First-principles data

rev-vdW-DF2 with spin-orbit coupling predicts that the ML PtS2/ML Al2Te3 vdW heterostructure (Al2Te3 in the polar α-In2Se3 phase) (2×2 top layer, 30° interlayer rotation, √3×√3 polar bottom layer strained to fit, its intrinsic dipole pointing to PtS2 above its fourfold side) (remark: not checked against measurements; rough, as the gap is nearly or fully closed) has a conduction band edge of PtS2 relative to the vacuum below the polar layer of -5.634 eV. RPBE gives a single Re adatom on bare RuAl(110) (remark: the same calculation in r2SCAN+rVV10 missed its lab check on metal adatoms) an adsorption energy from the free atom (negative if bound) of -4.866 eV. r2SCAN on r2SCAN+rVV10 geometries gives an Al atom (bonded to 2 C and Cl, and to F of the surface) of intact adsorbed AlMe2Cl on fluorinated monoclinic HfO2(-111), with 18.3 F per nm² (coverage 0.76 per nm²) (remark: the surface is metastable, as it has a lower form; a bond of the surface opens) a Bader charge of Al (ground state) of 2.32 e, a Bader charge of Al (with the core hole, counting its charge) of 2.44 e and an adsorbate's gain of Bader electrons with the core hole (which overstates the charge transfer) of 0.15. HSE06 on r2SCAN geometries gives Cu substituting for Zn at the S core of a 30° Shockley partial in zinc sulfide (ZnS) (space group F-43m, No. 216) (Burgers vector 1/6⟨112⟩, line along ⟨110⟩, glide plane (111), core structure: glide set, unreconstructed, one defect per 15.2 Å of line) (remark: not checked against measurements) a most stable charge state (at the core, Fermi level at mid-gap) of 1 e, a most stable charge state (in the bulk, Fermi level at mid-gap) of -1 e and a transition level above the bulk valence band (0/-1, in the bulk) of 1.05 eV. RPBE//rev-vdW-DF2 gives the dissociation of adsorbed (CH3)3CNH2 into adsorbed CH3C(CH2)(CH3)NH2 and H on Ru(0001) with 1.9 preadsorbed Cp ligands per nm² (simulation cell of 1.59 nm² in the surface plane) (remark: the reactant is unbound in this method, so this means little) an activation barrier from the adsorbed reactant of 0.98 eV. r2SCAN+rVV10 predicts that a bilayer of GaSe-type GaInSe2 (Se-Ga-In-Se from the bottom) on SnSe2 in AbC CbbC stacking (stacking order: bottom → top, anions: uppercase, in-plane lattices: strained to match) (remark: not checked against measurements) has an energy relative to AbC AccA stacking of 78.36 meV per unit cell, an interlayer spacing between the facing atomic planes of 3.907 Å and an electrostatic potential step (vacuum above minus below) of -228.9 mV. DFT-r2SCAN predicts that one extra Au atom in zirconium carbide (ZrC) (space group Fm-3m, No. 225) (having replaced one C by kick-out, that C pushed off its site) has a Bader charge of Au of -1.03 e, a magnetic moment of Au of 0 μB, a relaxation volume of 28.7 Å³, a shortest Au-Zr distance of 2.60 Å and a shortest Au-C distance of 2.67 Å. DFT-r2SCAN gives Sb at the Σ3 (111)[1-10] symmetric tilt grain boundary in bcc Mo (substituting on the most open Mo site, one solute atom per 0.69 nm²) (remark: this method missed its lab check) a segregation energy from a substitutional site in bulk Mo (negative if bound) of -1.19 eV. DFT-r2SCAN gives an interstitial O atom in Ti2CN (space group I4_1/amd, No. 141) (most stable site, O takes a site of N and pushes that atom out, O next to 6 Ti and 1 C, one N atom moved from its own site to a site of C, host C displaced off the lattice sites) (remark: rough, from a coarse k-mesh) a relaxation volume of 8.2 Å³. DFT-HSE06 gives an interstitial Ag atom in zirconium silicate (ZrSiO4) (space group I4_1/amd, No. 141) (remark: a lower state may be missing; the carriers may be the host's own; a further charge may be stable; this method missed its lab check) a lowest stable charge of -1 e. DFT-HSE06 predicts that B on C's site next to Cl on C's site in 4H-SiC (space group P63mc) (4H polytype, charge +1, spin 1/2, on the hexagonal site of C and the quasi-cubic site of C, about Cs symmetry, nucleus: B with 4 Si at 1.85 to 1.94 Å, part of the defect, 5.39 Å from the atom with the most spin) (remark: in a test radical the isotropic part was over 25% off the all-electron value) has an isotropic ¹¹B hyperfine coupling a of -0.01 MHz and an axial ¹¹B hyperfine coupling b (A∥ = a + 2b) of 0.13 MHz. transition-state theory on r2SCAN+rVV10 gives the reaction Ge-O + HBr → Ge-Br + H-O of one molecule with one Ge-O bond in GeO2 in non-crystalline form (at one Ge–O–Ge linkage of 136°, 1.74 Å breaking bond selected for a low-energy final state, target Ge bonded to 4 O, leaving O to 2 Ge) (remark: not checked against measurements; a learned potential made the glass; the attacked bond doesn't fully break; no tunnelling or back reaction) a log10 of the prefactor in s⁻¹ (including the zero-point term, 900 °C) of 12.1. RPBE//rev-vdW-DF2 gives the reaction SiH3N(CH3)2* → N(CH3)2* + SiH3* on Si-terminated IrSi(011) (axes b < a < c) precovered with 2.5 CH2CHCH2 per nm² (simulation cell of 1.57 nm² in the surface plane) (remark: the layer rearranges into a higher form than its reference, and a lower one may exist; the path may rise further; any barrier to entering the layer is left out; only an estimate, as no saddle converged) an energy of the transition state relative to the gas-phase reactant of 1.65 eV. ωB97M-V/C-PCM//B3LYP-D4 predicts that the aqueous cleavage of the Si-As bond of SiF3-AsH2 (a cluster model of arsenic-doped silicon) by HF (associative pathway, 3 additional explicit waters, etchant concentration 1 mol/L) (remark: this method missed its lab check; the change with temperature is unreliable) has a log10 of the Eyring rate per bond in s⁻¹ (80 °C, 1 mol/L of etchant) of 2.7. LAK on r2SCAN geometries gives an O atom (bonded to 3 Ga; 2.19 Å from the defect) at an O vacancy with one H 2.5 Å away (charge -1; as H on metal; the missing O was bonded to 3 Ga; the metals nearest to the vacant site are Ga at 1.1 Å, Ga at 1.6 Å, Ga at 2.5 Å, Ga at 3.1 Å and Ga at 3.4 Å) in am-Ga2O3 (remark: such values missed their lab check; a learned potential made the glass; metals trap two of the electrons) a quadrupole coupling C_Q of ¹⁷O of 6.25 MHz. DFT-PBEsol predicts that (Sr, Si)-codoped AlN in the rocksalt structure (8.33% and 8.33% of cation sites, respectively) (fully relaxed, single Al40Sr4Si4N48 SQS) (remark: the same calculation in r2SCAN+rVV10 missed its lab check) has an energy relative to the wurtzite phase of 352.5 meV per formula unit. G0W0@ωB97X-D3(BJ)//ωB97X-D3(BJ) gives gaseous Ru(C6H6)(C4H6) (name: (benzene)(butadiene)ruthenium) (remark: not checked against measurements) a binding energy of occupied level 25 (counted from the highest, with levels of like energy grouped) of 26.9 eV. r2SCAN ΔSCF on r2SCAN+rVV10 geometries predicts that an N atom (in a molecule with no bond to the surface; bonded to 2 C and Ta; N-C 1.44 to 1.45 Å, N-Ta 2.04 Å; one of 4 alike) of intact adsorbed Ta(NMe2)5 on bare NiAl(110) (coverage 1.08 per nm²) (remark: its lab check passed, but had no case like this; the hole is probably overscreened in this small cell) has a core-level N 1s binding energy (from the Fermi level, calibrated to one measured line) of 397.55 eV. RPBE//r2SCAN+rVV10 predicts that the reaction Li(THF)* + F* → Li vacancy + LiF(THF)(g) at a top Li atom (originally bonded to 5 F) on (100)-oriented LiF surface (lateral cell area of 1.18 nm²) (remark: not checked against measurements) has a desorption energy of the etch product of 2.41 eV. r2SCAN on HSE06 geometries gives an interstitial H atom paired with Zr replacing Y in cubic yttrium oxide (charge -1, spin 1/2, on the Y site with 6 O at a mean 2.28 Å, about C1 symmetry, nucleus: O with 1 Zr at 2.18 Å and 3 Y at 2.25 to 2.30 Å, 2.18 Å from the atom with the most spin) (remark: in a test radical the isotropic part was over 25% off the all-electron value) an isotropic ¹⁷O hyperfine coupling a of -11.8 MHz and an axial ¹⁷O hyperfine coupling b (A∥ = a + 2b) of -4.09 MHz. DFT-r2SCAN predicts that an H atom (neighbours Zn at 1.58 Å (which has 2 O), Zn at 1.75 Å (3 O); nearest O at 2.57 and 2.84 Å) at an O vacancy holding one H (charge +1; as H on metal; the missing O was bonded to 1 Ga and 3 Zn; nearest metals Zn at 1.7 Å, Zn at 2.1 Å, Ga at 2.7 Å, Zn at 2.7 Å and Ga at 3.5 Å) in In-Ga-Zn oxide (amorphous, 1:3:6 metal atomic ratio) (remark: such values missed their lab check, which had only other elements; a learned potential made the glass) has a quadrupole coupling C_Q of ²H of 0.076 MHz and a field-gradient asymmetry η of 0.29. PBEsol on r2SCAN geometries predicts that Re on Ti's site in amorphous TiSi (mean over sites) (remark: not checked against measurements; a learned potential made the glass; sites were chosen for an easy hop of the host's atom) has a barrier to hop into a neighbouring Ti vacancy of 1.31 eV. HISS predicts that a dangling bond on a Ga atom bonded to three As, with H added, near the interface of Al2O3 on In0.5Ga0.5As(110) (1.1 Å into In0.5Ga0.5As from interface 1 (top (110) face of In0.5Ga0.5As, in contact with Al2O3)) (remark: one site in one model; a lower structure may be missing; not checked against measurements) has a binding energy (positive if bound) relative to a free H atom (charge 0 before and after) of 3.05 eV, a binding energy (positive if bound) relative to a free H atom (Fermi level at the VBM of In0.5Ga0.5As) of 1.87 eV, a binding energy (positive if bound) relative to a free H atom (Fermi level at mid-gap of In0.5Ga0.5As) of 2.29 eV and a binding energy (positive if bound) relative to a free H atom (Fermi level at the CBM of In0.5Ga0.5As) of 2.71 eV. DFT-r2SCAN gives decohesion between adjacent (111) planes in Cu-Au compound Cu3Au (space group Pm-3m, No. 221) (Cu₃Au-type, interplanar spacing 2.16 Å at the cut, Cu and Au exposed on both fracture surfaces) a traction (at a rigid opening of 1.05 Å) of 12.9 GPa, a traction (at a rigid opening of 1.4 Å) of 9.58 GPa, a traction (at a rigid opening of 1.9 Å) of 5.10 GPa, a traction (at a rigid opening of 2.6 Å) of 2.18 GPa and a traction (at a rigid opening of 3.6 Å) of 0.51 GPa. LAK on r2SCAN geometries predicts that an O atom (bonded to 2 In, 1 Ga and 1 Zn; 3.49 Å from the defect) at an O vacancy holding one H (charge +1; as H on metal; the missing O was bonded to 2 Ga and 1 Zn; nearest metals Ga at 1.7 Å, Ga at 1.7 Å, Zn at 2.6 Å, Ga at 3.5 Å and Zn at 3.5 Å) in In-Ga-Zn oxide (amorphous, 2:3:1 metal atomic ratio) (remark: such values missed their lab check; a learned potential made the glass; includes a lasting rearrangement of the glass) has a quadrupole coupling C_Q of ¹⁷O of -0.84 MHz. DD-r2SCAN gives Nb replacing Al in α-alumina (space group R-3c, No. 167) (M_tot = 2 μ_B at q = 0, M_tot = 3 μ_B at q = -1) a transition level above valence band (0/-1) of 7.17 eV and a transition level below conduction band (0/-1) of 2.98 eV. RPBE on r2SCAN+rVV10 geometries predicts that a short-circuited Mo(110)/ZrO2(001)/Mo(110) capacitor with a polar Pca2_1 film (8 cation planes thick, bcc Mo strained to fit the film, abrupt single-domain model, polarization counted from cubic fluorite, with 1/2 O removed and 1/2 N added for each outermost cation at its top interface, polarized away from the top interface) (remark: not checked against measurements) has a shift of the top interface's electron barrier from the stoichiometric interface's of -0.12 eV. r2SCAN + Landauer transport predicts that Si substituting for Al at the Σ5 (310)[001] symmetric tilt grain boundary in θ-CuAl2 (solute coverage of 1.1 nm⁻²) (remark: this method missed its lab check on pure metals' clean boundaries; may include another fault beside the boundary; may not be converged) has a specific resistance added to the clean boundary's of 0.035 fΩ m², a specific resistance of 0.537 fΩ m², a mean electron reflection probability of 33.2 % and a Landauer conductance per area of 0.6186 ×10¹⁵ S/m². harmonic transition-state theory on optB88-vdW//rev-vdW-DF2 gives the conversion of surface-bound HCOOH to surface-bound CHOH and one O adatom on Rh(211) with acac preadsorbed at an areal density of 1.7 nm⁻² (1.78 nm² cell, acac: acetylacetonate) (remark: the same calculation in rev-vdW-DF2 missed its lab check on clean surfaces' barriers; any barrier to entering the layer is left out) a log10 of the reaction probability per collision from the gas (300 °C, if the layer doesn't block it) of -4.5. rev-vdW-DF2 predicts that Cd on B's site beside a vacancy of N in free-standing monolayer h-BN (remark: the electrons may not be bound; the conduction band edge is a weakly bound state; such values missed their lab check) has a transition level below conduction band (-1/-2) of -1.14 eV. HSE06-D3(BJ)//r2SCAN+rVV10 gives the reaction O-H* + O-Fe(C5H5)* → (O)2Fe* + CpH (later ligand exchange; following O-H* + FeCp2 → O-Fe(C5H5)* + CpH; the grafted Fe is bonded to one O and one OH of the surface) on amorphous SiO2 with 4.1 OH per nm² (1.45 nm² cell) (remark: not checked against measurements; its electronic state is in doubt; may be largely strain; one patch of a glass that a learned potential made; the path was followed in a higher electronic state) a reaction energy (to the adsorbed products, before desorption) of -0.29 eV. DFT-r2SCAN predicts that Si replacing Al paired with Si replacing Al in zincblende aluminum arsenide (space group F-43m, No. 216) (Cs-symmetric defect, net charge 0) (remark: the defect has a further local mode, which wasn't calculated) has a mean distance from Si to 4 As neighbours (for the defect's Si with the shorter distance to its nearest As, 64-site cell, one k-point) of 2.392 Å, a mean distance from Si to 3 As neighbours (for the defect's Si with the longer distance to its nearest As, 64-site cell, one k-point) of 2.401 Å and a net spin moment of 0 μB.